{"compound": "tetragonal Na2HgO2 (sodium mercury oxide)", "space_group": "I4/mmm", "system": "+1.2% [100]/[001] shear strain", "method": "PET-OMat-S (machine-learned potential)", "lowest optical phonon frequency at Γ (imaginary shown as negative) [cm^-1]": 113.0}
{"compound": "orthorhombic W2O3S3", "space_group": "Cmm2", "method": "rev-vdW-DF2", "maximum distance from O to its first-shell neighbors [Å]": 1.914}
{"compound": "rhombohedral GeSi6C6Sn", "space_group": "R3m", "method": "MACE-MPA-0 (machine-learned potential)", "lowest optical phonon frequency at Γ (imaginary shown as negative) [cm^-1]": 60.84}
{"compound": "Li2PdAg", "space_group": "Fm-3m", "method": "PBE", "density of states N(E) averaged over approximately E_F ± 0.2 eV [states/eV per atom]": 0.276, "mean Fermi velocity ⟨v_F⟩ [10⁵ m/s]": 8.882}
{"compound": "δ3-molybdenum mononitride", "system": "under uniaxial strain of -1.5% in the [0001] direction", "method": "PBEsol", "a [Å]": 5.706, "c-axis lattice parameter [Å]": 5.543, "density [g/cm^3]": 9.344, "mean nearest-neighbour distance [Å]": 2.126, "shortest bond length from N to its first coordination sphere [Å]": 2.114, "maximum distance from N to its first-shell neighbors [Å]": 2.189, "experiment": "unstrained MoN (hexagonal): density 9.18 g/cm³ (theoretical (full) density); unstrained MoN (hexagonal, P63mc): a = 5.725, c = 5.608 Å (superstructure cell with doubled axes)"}
{"compound": "2H-SiC", "space_group": "P63mc", "method": "LDA", "CBM effective mass [m0]": 0.36, "experiment": "SiC (phase not stated): electron mass 0.6 m_e"}
{"compound": "TiN (titanium mononitride)", "method": "LDA", "single-crystal elastic constant C44 [GPa]": 174.5, "isotropic Poisson ratio (VRH)": 0.231, "polycrystalline longitudinal elastic wave velocity v_l [km/s]": 10.30, "S-wave velocity of the polycrystalline material [km/s]": 6.090, "Debye temperature from elastic wave velocities [K]": 961.8, "experiment": "C44 163 GPa (cubic), Poisson's ratio 0.19 (cubic), longitudinal speed of sound 9.4 km/s (Brillouin scattering), transverse speed of sound 5.72 km/s (Brillouin scattering), Debye temperature 636 K (rock-salt (B1))"}
{"compound": "HfWO5", "space_group": "Pmn21", "system": "-2% biaxial strain in the (010) plane", "method": "PBE", "calculated band gap E_g [eV]": 0.97}
{"compound": "beta-Si3N4", "space_group": "P63/m", "system": "+3.6% uniaxial strain along [1-100], other dimensions held", "method": "PBE", "directionally averaged hole effective mass (harmonic mean) [m0]": 1.124, "strain energy [meV per atom]": 16.79, "σ_uniaxial (tensile > 0) [GPa]": 14.00}
{"compound": "Eu3Ni7BC", "space_group": "P63/mmc", "method": "PBE+U", "magnetization M [μ_B/atom]": 1.76}
{"compound": "zinc-blende cadmium sulphide", "space_group": "F-43m", "method": "PET-OMAD-S (machine-learned potential)", "polycrystalline shear modulus in the Voigt-Reuss-Hill approximation [GPa]": 16.51, "isotropic Young's modulus in the Voigt–Reuss–Hill (VRH) scheme [GPa]": 45.37, "single-crystal elastic constant C11 [GPa]": 72.12, "single-crystal elastic constant C12 [GPa]": 53.97, "single-crystal elastic constant C44 [GPa]": 24.63, "experiment": "CdS (hexagonal, P63mc): shear modulus 15 GPa (polycrystal, 293 K), Young's modulus 42 GPa (293 K, polycrystal average from single-crystal data)"}
{"compound": "monoclinic Hf2Zr3VN6 (hafnium zirconium vanadium nitride)", "space_group": "C2", "system": "under uniaxial strain of +3% in the [010] direction, other dimensions fixed", "method": "PBEsol", "density of states N(E) averaged over approximately E_F ± 0.4 eV [states/eV per atom]": 0.383, "strain energy [meV per atom]": 13.16, "σ_uniaxial (tensile > 0) [GPa]": 12.18}
{"compound": "rutile SnO2", "space_group": "P42/mnm", "system": "-2.4% biaxial strain in the (110) plane", "method": "PET-MAD-S 1.6 (machine-learned potential)", "remark": "without LO-TO splitting", "ω_max(Γ) [cm^-1]": 819, "experiment": "unstrained SnO2 (rutile, P42/mnm): highest zone-centre phonon 776 cm⁻¹ (single crystal, B2g, Raman)"}
{"compound": "rhombohedral ZnHfO3 (zinc hafnium oxide)", "space_group": "R3c", "system": "ε_biax = +2% in the (11-20) plane", "method": "PBEsol", "directionally averaged hole effective mass (harmonic mean) [m0]": 1.964}
{"compound": "rhombohedral Li2FeCo3O8 (lithium iron cobalt oxide)", "space_group": "R3m", "method": "PBE", "highest spin magnetic moment among all atomic sites [Bohr magnetons]": 3.602}
{"compound": "CdSiSeTe2", "system": "isolated sheet, in-plane uniaxial ε = +1%, ⊥ shortest lattice translation", "method": "PBE+SOC", "remark": "doubtful", "WF [eV]": 4.63}
{"compound": "monoclinic CsRbSc2Se4 (cesium rubidium scandium selenide)", "space_group": "C2/m", "system": "under uniaxial strain of -0.5% in the [001] direction", "method": "PBE", "maximum distance from Se to its first-shell neighbors [Å]": 2.780, "mean ε_trans [%]": 0.122}
{"compound": "tetragonal Au2ZnSiSe4", "space_group": "I-4", "method": "PET-OMat-S (machine-learned potential)", "remark": "without LO-TO splitting", "ω_max(Γ) [cm^-1]": 361}
{"compound": "monoclinic Ga3PAs2", "space_group": "Cm", "method": "SevenNet-l3i5 (machine-learned potential)", "volume per atom [Å^3/atom]": 22.7}
{"compound": "monoclinic ordered Ge0.5Si0.5O2", "space_group": "C2", "method": "rigid-ion Morse (force field)", "volume per atom [Å^3/atom]": 17.6}
{"compound": "Pt4SiGe5", "space_group": "Imm2", "method": "PBE", "volume per atom [Å^3/atom]": 22.5}
{"compound": "orthorhombic TiMoCu6 intermetallic", "space_group": "Pmm2", "method": "PET-OMAD-S (machine-learned potential)", "remark": "without LO-TO splitting", "ω_max(Γ) [cm^-1]": 274}
{"compound": "monoclinic Y2InAlN4 (yttrium indium aluminum nitride)", "space_group": "P2/m", "method": "PBEsol", "bulk elastic modulus [GPa]": 184}
{"compound": "hexagonal Sc2GaAlO6 (scandium gallium aluminum oxide)", "space_group": "P-6m2", "system": "under uniaxial strain of -0.75% in the [1-100] direction", "method": "PBEsol", "CBM effective mass [m0]": 0.55}